Simulation summary

Calculations on Si substituting for As in Ga3P2As in Pmn21 (1 in 4) with HSE yield a calculated largest energy gap near the Fermi level of 1.324 eV and a calculated gap between the highest occupied and lowest unoccupied levels of 0.000 eV.
Calculations on an In substitutional on Zn (site 1 of 5) in trigonal CdZn5SSe5 in P3m1 (1-in-15 replacement) with GGA-PBEsol (remark: doubtful: the moment doesn't fit the electron count, so bands are partly filled on this k-mesh) yield a calculated largest energy gap near the Fermi level of 0.850 eV and a calculated gap between the highest occupied and lowest unoccupied levels of 0.000 eV.
With r2SCAN+D3(BJ), we obtain for Si substituting for In (site 3 of 8) in In4S3Se3 in Pm (1 in 16) a calculated largest energy gap near the Fermi level of 0.988 eV and a calculated gap between the highest occupied and lowest unoccupied levels of 0.000 eV.
With HSE, we obtain for a Sb substitutional on Sn in tetragonal Al2SnTe in I-42d (1-in-8 replacement) a calculated largest energy gap near the Fermi level of 1.494 eV and a calculated gap between the highest occupied and lowest unoccupied levels of 0.000 eV.
With HSE, we obtain for a K substitutional on Rb in monoclinic CsRbAgSb in P21/m (1-in-8 replacement) a calculated largest energy gap near the Fermi level of 1.735 eV and a calculated gap between the highest occupied and lowest unoccupied levels of 1.735 eV.
With PBE0, we obtain for a Nb substitutional on Zr (next to 6 S) in triclinic Zr2Sn3S7Se3 in P1 (1-in-4 replacement) (remark: doubtful) a calculated largest energy gap near the Fermi level of 1.592 eV and a calculated gap between the highest occupied and lowest unoccupied levels of 1.592 eV.
Calculations on a neutral Sr vacancy in cubic Sr2AuSb in Fm-3m (cell size N_atoms = 32) with HSE yield a calculated largest energy gap near the Fermi level of 0.645 eV.
Calculations on monoclinic HfSe3 in P21/m with r2SCAN+rVV10 yield a calculated largest energy gap near the Fermi level of 0.517 eV and a calculated gap between the highest occupied and lowest unoccupied levels of 0.517 eV. Experimentally, it has an optical gap of 1.02 eV (ZrSe3 type, diffuse reflectance spectroscopy).
Calculations on trigonal GaBP2 in P3m1 with evGW0@r2SCAN yield a calculated largest energy gap near the Fermi level of 0.974 eV and a calculated gap between the highest occupied and lowest unoccupied levels of 0.974 eV.
Calculations on monoclinic Ag2CO3 with r2SCANh yield a calculated largest energy gap near the Fermi level of 1.621 eV and a calculated gap between the highest occupied and lowest unoccupied levels of 1.621 eV. In experiments on it, the band gap is 2.5 eV (monoclinic).
With HSE, we obtain for an As substitutional on O (site 2 of 3) in α-ZnSO4 (3.12% As doping) (remark: doubtful) a calculated largest energy gap near the Fermi level of 2.453 eV.
Calculations on orthorhombic HHgOF in P212121 with SCAN+rVV10 yield a calculated largest energy gap near the Fermi level of 1.486 eV and a calculated gap between the highest occupied and lowest unoccupied levels of 1.486 eV.